first transition state in the aqueous cleavage of the Si-Si bond of SiF-Si across the dimer of a nine-atom cage cut from Si(100) and capped with H (a cluster model of silicon) by HF, 3 further explicit waters, etchant at 1 mol/L, associative path; at this point: Si-F forms and H transfer; ωB97M-V/SMD//B3LYP-D4; Si-Si Wiberg bond order (bond to the leaving group): 0.93; intrinsic atomic orbital charge on the central Si: 0.71 e; intrinsic atomic orbital charge on the leaving Si: 0.01 e; Si-F Wiberg bond order (forming bond): 0.20
the second transition state in the aqueous oxidation of the Si-Si bond of SiH(SiH3)2-SiH3 (a cluster model of silicon) by HO2⁻, 3 further explicit waters, etchant at 1 mol/L, multistep oxidation; at this point: Si-O forms, Si-Si breaks, O-O breaks and H transfer; ωB97M-V/SMD//B3LYP-D4; Si-Si Wiberg bond order (bond to the leaving group): 0.63; intrinsic atomic orbital charge on the central Si: -0.09 e; intrinsic atomic orbital charge on the leaving Si: 0.73 e; Si-O Wiberg bond order (forming bond): 0.12
first transition state in the aqueous oxidation of the Si-Si bond of SiH2(OH)-Si(SiH3)(GeH3)2 (a cluster model of SiGe) by HO2⁻, 3 further explicit waters, etchant at 1 mol/L, multistep oxidation; at this point: Si-O forms; ωB97M-V/SMD//B3LYP-D4; Si-Si Wiberg bond order (bond to the leaving group): 0.91; intrinsic atomic orbital charge on the central Si: 0.92 e; intrinsic atomic orbital charge on the leaving Si: -0.13 e; Si-O Wiberg bond order (forming bond): 0.17
the first transition state in the aqueous oxidation of the Si-Si bond of Si(SiH3)F2-SiH3 (a cluster model of silicon) by H2O2 with H3O⁺, 3 further explicit waters, etchant at 1 mol/L, its parts already together, multistep oxidation; at this point: Si-O forms and H transfer; ωB97M-V/SMD//B3LYP-D4; Si-Si Wiberg bond order (bond to the leaving group): 0.93; intrinsic atomic orbital charge on the central Si: 1.14 e; intrinsic atomic orbital charge on the leaving Si: 0.34 e; Si-O Wiberg bond order (forming bond): 0.40
first transition state in the aqueous oxidation of the Si-Si bond of Si(SiH3)3-SiH3 (a cluster model of silicon) by H2O2, 3 further explicit waters, etchant at 1 mol/L, multistep oxidation; at this point: Si-O forms and 2 H transfers; ωB97M-V/SMD//B3LYP-D4; Si-Si Wiberg bond order (bond to the leaving group): 0.94; intrinsic atomic orbital charge on the central Si: -0.20 e; intrinsic atomic orbital charge on the leaving Si: 0.53 e
first intermediate in the aqueous cleavage of the Si-Si bond of SiH(OSiH3)2-SiH3 (a cluster model of silicon's native oxide) by HF, 3 further explicit waters, etchant at 1 mol/L, associative path; at this point: adduct; ωB97M-V/SMD//B3LYP-D4; Si-Si Wiberg bond order (bond to the leaving group): 0.91; intrinsic atomic orbital charge on the central Si: 1.24 e; intrinsic atomic orbital charge on the leaving Si: 0.30 e; Si-F Wiberg bond order (new bond): 0.44
second transition state in the aqueous cleavage of the Si-Si bond of SiH(OH)-SiH2 in the ring SiH(OH)(SiH2)4 (a cluster model of amorphous silicon) by HF, 3 further explicit waters, etchant at 1 mol/L, associative path; at this point: Si-Si breaks; ωB97M-V/SMD//B3LYP-D4; Si-Si Wiberg bond order (bond to the leaving group): 0.13; intrinsic atomic orbital charge on the central Si: 1.23 e; intrinsic atomic orbital charge on the leaving Si: -0.33 e
the second transition state in the aqueous oxidation of the Si-Si bond of Si(GeH3)(SiH3)(OH)-SiH3 (a cluster model of SiGe) by HO2⁻, 3 further explicit waters, etchant at 1 mol/L, multistep oxidation; at this point: Si-O forms, Si-Si breaks, O-O breaks and H transfer; ωB97M-V/SMD//B3LYP-D4; Si-Si Wiberg bond order (bond to the leaving group): 0.66; intrinsic atomic orbital charge on the central Si: 0.84 e; intrinsic atomic orbital charge on the leaving Si: 0.26 e
second transition state in the aqueous cleavage of the Si-Si bond of Si(SiH3)F2-SiH3 (a cluster model of silicon) by HF, 6 further explicit waters, etchant at 1 mol/L, associative path; at this point: Si-Si breaks; ωB97M-V/SMD//B3LYP-D4; Si-Si Wiberg bond order (bond to the leaving group): 0.17; intrinsic atomic orbital charge on the central Si: 1.60 e; intrinsic atomic orbital charge on the leaving Si: -0.27 e
first transition state in the aqueous oxidation of the Si-Si bond of Si(SiH3)2(OH)-SiH3 (a cluster model of silicon) by HO2⁻, 2 further explicit waters, etchant at 1 mol/L, multistep oxidation; at this point: Si-O forms; ωB97M-V/SMD//B3LYP-D4; Si-Si Wiberg bond order (bond to the leaving group): 0.93; intrinsic atomic orbital charge on the central Si: 0.61 e; intrinsic atomic orbital charge on the leaving Si: 0.33 e; Si-O Wiberg bond order (forming bond): 0.18
the second transition state in the aqueous cleavage of the Si-Si bond of Si(SiH3)2(OH)-SiH3 (a cluster model of silicon) by HF2⁻, 6 further explicit waters, etchant at 1 mol/L, associative path; at this point: Si-Si breaks and H transfer; ωB97M-V/SMD//B3LYP-D4; Si-Si Wiberg bond order (bond to the leaving group): 0.05; intrinsic atomic orbital charge on the central Si: 1.09 e; intrinsic atomic orbital charge on the leaving Si: -0.25 e
the first transition state in the aqueous oxidation of the Si-Si bond of SiH2-SiH2 in the ring SiH2(SiH2)5 (a cluster model of amorphous silicon) by HO2⁻, 3 further explicit waters, etchant at 1 mol/L, multistep oxidation; at this point: Si-O forms; ωB97M-V/SMD//B3LYP-D4; Si-Si Wiberg bond order (bond to the leaving group): 0.99; intrinsic atomic orbital charge on the central Si: 0.27 e; intrinsic atomic orbital charge on the leaving Si: 0.20 e; Si-O Wiberg bond order (forming bond): 0.11
the second transition state in the aqueous cleavage of the Si-Si bond of SiH2(OH)-SiH3 (a cluster model of silicon) by HF2⁻, 3 further explicit waters, etchant at 1 mol/L, associative path; at this point: Si-Si breaks; ωB97M-V/SMD//B3LYP-D4; Si-Si Wiberg bond order (bond to the leaving group): 0.31; intrinsic atomic orbital charge on the central Si: 1.33 e; intrinsic atomic orbital charge on the leaving Si: -0.21 e
second transition state in the aqueous cleavage of the Si-Si bond of SiH(OSiH3)2-SiH3 (a cluster model of silicon's native oxide) by water, 3 further explicit waters, in pure water, associative path; at this point: Si-Si breaks; ωB97M-V/SMD//B3LYP-D4; Si-Si Wiberg bond order (bond to the leaving group): 0.31; intrinsic atomic orbital charge on the central Si: 1.55 e; intrinsic atomic orbital charge on the leaving Si: -0.20 e
the first transition state in the aqueous oxidation of the Si-Si bond of Si(OH)3-SiH3 (a cluster model of silicon) by H2O2, 1 further explicit water, etchant at 1 mol/L, multistep oxidation; at this point: Si-O forms and 2 H transfers; ωB97M-V/SMD//B3LYP-D4; Si-Si Wiberg bond order (bond to the leaving group): 0.85; intrinsic atomic orbital charge on the central Si: 1.52 e; intrinsic atomic orbital charge on the leaving Si: 0.28 e; Si-O Wiberg bond order (forming bond): 0.45
first transition state in the aqueous cleavage of the Si-Si bond of Si(SiH3)2(OH)-SiH3 (a cluster model of silicon) by HF with HCl, 3 further explicit waters, etchant at 1 mol/L, its parts already together, associative path; at this point: Si-F forms and 2 H transfers; ωB97M-V/SMD//B3LYP-D4; Si-Si Wiberg bond order (bond to the leaving group): 0.84; intrinsic atomic orbital charge on the central Si: 0.69 e; intrinsic atomic orbital charge on the leaving Si: 0.19 e; Si-F Wiberg bond order (forming bond): 0.28
first intermediate in the aqueous cleavage of the Si-Si bond of Si(OH)3-SiH3 (a cluster model of silicon) by F⁻, 4 further explicit waters, etchant at 1 mol/L, associative path; at this point: adduct; ωB97M-V/SMD//B3LYP-D4; Si-Si Wiberg bond order (bond to the leaving group): 0.86; intrinsic atomic orbital charge on the central Si: 1.58 e; intrinsic atomic orbital charge on the leaving Si: 0.24 e; Si-F Wiberg bond order (new bond): 0.44
the third transition state in the aqueous cleavage of the Si-Si bond of SiH2(OH)-Si(SiH3)2GeH3 (a cluster model of SiGe) by HF2⁻, 3 further explicit waters, etchant at 1 mol/L, associative path; at this point: Si-Si breaks and H transfer; ωB97M-V/SMD//B3LYP-D4; Si-Si Wiberg bond order (bond to the leaving group): 0.34; intrinsic atomic orbital charge on the central Si: 1.31 e; intrinsic atomic orbital charge on the leaving Si: -0.37 e
first intermediate in the aqueous oxidation of the Si-Si bond of SiH2-SiH2 in the ring SiH2(SiH2)3 (a cluster model of amorphous silicon) by HO2⁻, 3 further explicit waters, etchant at 1 mol/L, multistep oxidation; at this point: with the bond whole; ωB97M-V/SMD//B3LYP-D4; Si-Si Wiberg bond order (bond to the leaving group): 0.90; intrinsic atomic orbital charge on the central Si: 0.13 e; intrinsic atomic orbital charge on the leaving Si: 0.56 e
the second intermediate in the aqueous cleavage of the Si-Si bond of SiF-Si at a corner of a ten-atom cage cut from silicon and capped with H, as on a (111) face (a cluster model of silicon) by HF, 3 further explicit waters, etchant at 1 mol/L, associative path; at this point: with the bond broken and a new group on the center; ωB97M-V/SMD//B3LYP-D4; Si-Si Wiberg bond order (bond to the leaving group): 0.04; intrinsic atomic orbital charge on the central Si: 1.13 e; intrinsic atomic orbital charge on the leaving Si: -0.23 e
first transition state in the aqueous cleavage of the Si-Si bond of Si(SiH3)(OH)2-SiH3 (a cluster model of silicon) by water (helped by F⁻), 3 further explicit waters, etchant at 1 mol/L, associative path; at this point: Si-O forms and H transfer; ωB97M-V/SMD//B3LYP-D4; Si-Si Wiberg bond order (bond to the leaving group): 0.92; intrinsic atomic orbital charge on the central Si: 1.08 e; intrinsic atomic orbital charge on the leaving Si: 0.31 e; Si-O Wiberg bond order (forming bond): 0.30
the intermediate in the aqueous cleavage of the Si-Si bond of Si(OSiH3)(SiH3)2-SiH3 (a cluster model of silicon under its native oxide) by HF, 3 further explicit waters, etchant at 1 mol/L, associative path; at this point: adduct; ωB97M-V/SMD//B3LYP-D4; Si-Si Wiberg bond order (bond to the leaving group): 0.95; intrinsic atomic orbital charge on the central Si: 0.57 e; intrinsic atomic orbital charge on the leaving Si: 0.36 e; Si-F Wiberg bond order (new bond): 0.36
first transition state in the aqueous cleavage of the Si-Si bond of Si(OH)3-SiH3 (a cluster model of silicon) by F⁻, 2 further explicit waters, etchant at 1 mol/L, associative path; at this point: Si-F forms; ωB97M-V/SMD//B3LYP-D4; Si-Si Wiberg bond order (bond to the leaving group): 0.89; intrinsic atomic orbital charge on the central Si: 1.54 e; intrinsic atomic orbital charge on the leaving Si: 0.30 e; Si-F Wiberg bond order (forming bond): 0.17
first intermediate in the aqueous cleavage of the Si-Si bond of SiH(OH)-SiH2 in the ring SiH(OH)(SiH2)4 (a cluster model of amorphous silicon) by HF2⁻, 3 further explicit waters, etchant at 1 mol/L, associative path; at this point: adduct; ωB97M-V/SMD//B3LYP-D4; Si-Si Wiberg bond order (bond to the leaving group): 0.95; intrinsic atomic orbital charge on the central Si: 0.75 e; intrinsic atomic orbital charge on the leaving Si: 0.19 e; Si-F Wiberg bond order (new bond): 0.33